With r2SCAN+rVV10, we obtain for Hg$_{7}$SnAs$_{4}$I$_{6}$ (space group P2$_{1}$3) a shear modulus of 12 GPa and a Young's modulus of 33 GPa. With r2SCAN, we obtain for Ba$_{2}$Y(CO$_{3}$)$_{2}$F$_{3}$ (space group Pbcn) a shear modulus of 29 GPa and a Young's modulus of 77 GPa. With HSE06, we obtain for Ba$_{4}$Ir$_{3}$O$_{12}$ (space group R$\bar{3}$m) a calculated band gap of 1.26 eV. With r2SCAN+rVV10, we obtain for RbInTeSe (space group R3m) a volume of 31.8 Å³/atom. Calculations on ordered Cd$_{0.5}$Zn$_{0.5}$Se$_{0.125}$S$_{0.875}$ (space group P1) with r2SCAN+rVV10 yield a net moment of 0.00 μB/atom. With HSE06, we obtain for half-Heusler NbIrSn a calculated least direct gap of 1.80 eV and a calculated band gap with spin-orbit coupling of 1.24 eV. Calculations on HfTi$_{2}$N$_{3}$ (space group Cmcm) with r2SCAN yield an energy of formation of -1.90 eV/atom. With r2SCAN, we obtain for In$_{2}$TiO$_{3}$ (space group Pnma) a shear modulus of 18 GPa and a Young's modulus of 47 GPa. With r2SCAN+rVV10, we obtain for Cs$_{2}$MnSe$_{2}$ (space group Pccm) a density of 3.78 g/cm³, an energy above competing phases of 61 meV/atom and a cohesive energy of 3.34 eV/atom. Calculations on AgV$_{2}$F$_{7}$ (space group P$\bar{1}$) with r2SCAN yield a bulk modulus of 62 GPa. With r2SCAN, we obtain for ordered Hf$_{0.25}$Zr$_{0.75}$FeGe$_{0.5}$Si$_{0.5}$ (space group Pmm2) a shear modulus of 81 GPa and a Young's modulus of 205 GPa. With r2SCANh, we obtain for Li$_{3}$Pr$_{4}$ScMo$_{8}$O$_{32}$ (space group C2) (remark: 4f moments left out; the magnetic order is undecided) a net moment of 0.04 μB/atom. With r2SCAN+rVV10, we obtain for the (010) surface of antimony triselenide (Sb$_{2}$Se$_{3}$) (space group P2$_{1}$/c) a surface energy of 0.20 J/m2. With r2SCAN, we obtain for Sc2Ir2O7 (space group Fd-3m) an energy of formation of -2.18 eV/atom. Calculations on the (01$\bar{1}$2) surface of YAl$_{2}$Ge$_{2}$ (space group P$\bar{3}$m1) (slab: large) with RPBE yield an adsorption energy of H by RPBE of -0.30 eV, an adsorption energy of N by RPBE of -0.47 eV and an adsorption energy of H less that of N by RPBE of 0.16 eV. With r2SCAN, we obtain for Mn9Pd10Ge8 (space group R3) a net moment of 1.31 μB/atom. Calculations on Li$_{2}$MgB$_{4}$C$_{4}$ (space group P2$_{1}$/m) with r2SCAN+rVV10 yield a calculated band gap of 0.83 eV. With r2SCAN+rVV10, we obtain for ordered Ta$_{5}$Te$_{2.5}$Se$_{6.5}$ (space group Cmc2$_{1}$) a shear modulus of 44 GPa and a Young's modulus of 107 GPa. With r2SCAN, we obtain for the (112) surface of CaPtIn2 (space group Cmcm) a work function of 3.87 eV. With r2SCAN+rVV10, we obtain for the (11$\bar{2}$6) surface of TiBe$_{3}$ (space group R$\bar{3}$m) a work function of 4.45 eV. Calculations on Al$_{8}$Cr$_{7}$Se$_{20}$ (space group C2/m) with r2SCAN+rVV10 (remark: the magnetic order is undecided) yield a largest atomic moment of 3.52 μB, a magnetisation of 0.38 T, a size of the spin polarisation at Fermi level of 100 % and a lead of parallel spins over the best other order of 0.0 meV per magnetic atom. With r2SCAN, we obtain for the (110) surface of MgNbRhZn (space group F$\bar{4}$3m) a work function of 3.94 eV. Calculations on Sr$_{4}$SnSe$_{2}$S$_{3}$ (space group R$\bar{3}$m) with r2SCAN yield a density of 4.24 g/cm³, an energy above competing phases of 31 meV/atom and a cohesive energy of 4.45 eV/atom. Calculations on Ti$_{3}$BeGe$_{4}$Sb$_{2}$ (space group Cmcm) with r2SCAN yield an energy of formation of -0.23 eV/atom.